According to r2SCAN+U, MgV₃O₆ (space group P1) has a nearest-neighbour bond length d(V–O) of 1.83 angstrom and a nearest-neighbour bond length d(Mg–O) of 1.95 angstrom.

According to r2SCAN+rVV10, K₃AcBi₂S₆ (space group C2/m) has a nearest-neighbour bond length d(Bi–S) of 2.86 angstrom, a nearest-neighbour bond length d(Ac–S) of 2.97 angstrom and a nearest-neighbour bond length d(K–S) of 3.13 angstrom.

According to r2SCAN, UAs (space group R-3m) has a nearest-neighbour bond length d(U–As) of 2.95 angstrom.

According to r2SCAN, La₆Al₂SiS₁₄ (space group P3) has a nearest-neighbour bond length d(Si–S) of 2.10 angstrom, a nearest-neighbour bond length d(Al–S) of 2.20 angstrom and a nearest-neighbour bond length d(La–S) of 2.87 angstrom.

At the r2SCAN level, Pd₃Zn₂Al (space group P-3m1) shows a nearest-neighbour bond length d(Pd–Al) of 2.62 angstrom and a nearest-neighbour bond length d(Pd–Zn) of 2.62 angstrom.

According to r2SCAN+rVV10, Sc₂SnTe₄ (space group C2/m) has a nearest-neighbour bond length d(Sc–Te) of 2.88 angstrom and a nearest-neighbour bond length d(Sn–Te) of 3.15 angstrom.

According to r2SCAN+rVV10, ErSeI (space group Pmmn) has a nearest-neighbour bond length d(Er–Se) of 2.80 angstrom and a nearest-neighbour bond length d(Er–I) of 3.00 angstrom.

According to r2SCAN, brannerite CdV₂O₆ has a nearest-neighbour bond length d(V–O) of 1.67 angstrom and a nearest-neighbour bond length d(Cd–O) of 2.23 angstrom.